DFT-r2SCAN run on amorphous Ga2O3, Ga atom (bonded to 4 O; 3.79 Å from the defect) at an O vacancy holding one H (charge -1; as H on metal; the missing O was bonded to 3 Ga; nearest metals Ga at 1.4 Å, Ga at 1.7 Å, Ga at 2.1 Å, Ga at 3.1 Å and Ga at 3.5 Å) (remark: not checked against measurements; a learned potential made the glass; metals trap two of the electrons; without the cell's charged background, about 0.2 eV higher per unit of positive charge; with the core hole its sign may differ) finished: ΔEB(Ga 1s, initial state) with respect to the pristine-film Ga average = -0.17 eV, initial-state chemical shift of the Ga 1s XPS binding energy from the same atom's defect-free value = -0.06 eV
DFT-r2SCAN run on amorphous phase of In-Ga-Zn-O with 2:1:3 cation stoichiometry, Ga atom (bonded to 4 O; to 5 O without the defect; 2.44 Å from the defect) at an O vacancy (charge +2; the missing O was bonded to 2 Ga and 2 Zn; nearest metals Ga at 2.1 Å, Zn at 2.2 Å, Zn at 2.4 Å, Ga at 2.4 Å and Zn at 3.2 Å) (remark: not checked against measurements; a learned potential made the glass; without the cell's charged background, about 0.2 eV higher per unit of positive charge; with the core hole its sign may differ) finished: ΔEB(Ga 1s, initial state) with respect to the pristine-film Ga average = 0.59 eV, initial-state chemical shift of the Ga 1s XPS binding energy from the same atom's defect-free value = 0.41 eV
DFT-r2SCAN run on amorphous In-Ga-Zn oxide (In:Ga:Zn = 1:4:1), Ga atom (with a share of the trapped electrons; neighbours O at 1.96, 2.05, 2.05 and 2.16 Å; nearest metal Ga at 2.88 Å; 1.78 Å from the defect) at an O vacancy (charge 0; the missing O was bonded to 1 In and 2 Ga; nearest metals Ga at 1.8 Å, In at 1.8 Å, Ga at 2.6 Å, Ga at 3.3 Å and Ga at 3.3 Å) (remark: not checked against measurements; a learned potential made the glass; with the core hole its sign may differ) finished: ΔEB(Ga 1s, initial state) with respect to the pristine-film Ga average = 0.28 eV, initial-state chemical shift of the Ga 1s XPS binding energy from the same atom's defect-free value = 0.33 eV
DFT-r2SCAN run on amorphous phase of In-Ga-Zn-O with 1:3:2 cation stoichiometry, Ga atom (bonded to 5 O; to 4 O without the defect; 3.17 Å from the defect) at an O vacancy (charge +2; the missing O was bonded to 2 Ga and 1 Zn; nearest metals Ga at 1.9 Å, Zn at 2.1 Å, Ga at 2.6 Å, Ga at 3.2 Å and Zn at 3.3 Å) (remark: not checked against measurements; a learned potential made the glass; without the cell's charged background, about 0.2 eV higher per unit of positive charge; with the core hole its sign may differ) finished: ΔEB(Ga 1s, initial state) with respect to the pristine-film Ga average = 0.16 eV, initial-state chemical shift of the Ga 1s XPS binding energy from the same atom's defect-free value = 0.11 eV
DFT-r2SCAN run on amorphous In-Ga-Zn oxide (In:Ga:Zn = 3:1:1), Ga atom (neighbours O at 1.91, 1.96, 1.97, 1.98 and 2.18 Å; H at 1.76 Å; nearest metal Zn at 2.91 Å; 1.76 Å from the defect) at interstitial H (charge -1; as H on metal; nearest metals Ga at 1.8 Å, In at 1.9 Å, Zn at 3.0 Å, In at 3.4 Å and In at 3.4 Å) (remark: not checked against measurements; a learned potential made the glass; usually not the lowest form at this charge; without the cell's charged background, about 0.2 eV higher per unit of positive charge; with the core hole its sign may differ) finished: ΔEB(Ga 1s, initial state) with respect to the pristine-film Ga average = -0.05 eV, initial-state chemical shift of the Ga 1s XPS binding energy from the same atom's defect-free value = -0.05 eV
DFT-r2SCAN run on amorphous phase of In-Ga-Zn-O with 2:1:2 cation stoichiometry, Ga atom (bonded to 4 O; 2.74 Å from the defect) at interstitial H (charge -1; as H on metal; nearest metals In at 1.8 Å, Zn at 1.9 Å, Ga at 2.7 Å, Zn at 2.8 Å and In at 3.6 Å) (remark: not checked against measurements; a learned potential made the glass; usually not the lowest form at this charge; includes a lasting rearrangement of the glass; without the cell's charged background, about 0.2 eV higher per unit of positive charge; with the core hole its sign may differ) finished: ΔEB(Ga 1s, initial state) with respect to the pristine-film Ga average = 0.06 eV, initial-state chemical shift of the Ga 1s XPS binding energy from the same atom's defect-free value = -0.02 eV
DFT-r2SCAN run on amorphous gallium zinc oxide with an atomic Ga:Zn ratio of 1:5, Ga atom (with a share of the trapped electrons; neighbours O at 1.84, 1.86 and 1.95 Å; nearest metal Ga at 2.41 Å; 2.73 Å from the defect) at interstitial H (charge -1; as a hydroxyl; nearest metals Ga at 2.3 Å, Zn at 2.6 Å, Zn at 2.7 Å, Ga at 2.7 Å and Ga at 3.4 Å) (remark: not checked against measurements; a learned potential made the glass; metals trap two of the electrons, and in HSE06 such forms are almost never as stable as charge +1; without the cell's charged background, about 0.2 eV higher per unit of positive charge; with the core hole its sign may differ) finished: ΔEB(Ga 1s, initial state) with respect to the pristine-film Ga average = -0.29 eV, initial-state chemical shift of the Ga 1s XPS binding energy from the same atom's defect-free value = -0.04 eV
DFT-r2SCAN run on amorphous gallium zinc oxide with an atomic Ga:Zn ratio of 1:1, Ga atom (bonded to 4 O; 3.71 Å from the defect) at interstitial H (charge +1; as a hydroxyl; nearest metals Ga at 2.4 Å, Zn at 2.7 Å, Ga at 2.8 Å, Zn at 2.8 Å and Ga at 3.4 Å) (remark: not checked against measurements; a learned potential made the glass; without the cell's charged background, about 0.2 eV higher per unit of positive charge; with the core hole its sign may differ) finished: ΔEB(Ga 1s, initial state) with respect to the pristine-film Ga average = -0.21 eV, initial-state chemical shift of the Ga 1s XPS binding energy from the same atom's defect-free value = 0.06 eV